First-principles data

Within PBEsol, hexagonal ZnPd₂In (No. 194) (remark: doubtful) is found to have a density of states within about 0.2 eV of the Fermi level of 0.370 states/eV per atom.